First-principles data

Cu2MnSn (Cmcm), -2.25% biaxial strain in the (100) plane
functional: r2SCAN
a: 5.826 angstrom
lattice parameter b: 9.459 angstrom
lattice parameter c: 4.263 angstrom
density: 8.503 g/cm^3
⟨dNN⟩: 2.638 angstrom
shortest bond length from Cu to its first coordination sphere: 2.607 angstrom